Simulation summary

According to r2SCAN with HSE06 band edges, an Au interstitial in ZnMgO$_{2}$ (Pmc2$_{1}$) (an ordered alloy) (remark: a lower state may be missing; an unsure finite-size correction) has a zero-phonon transition energy for electron capture by the q = +2 defect of 3.38 eV, a lattice relaxation energy for electron capture by the +2 charge state of 0.85 eV and a luminescence band width at room temperature for capture of an electron by the defect with charge +2 of 0.54 eV.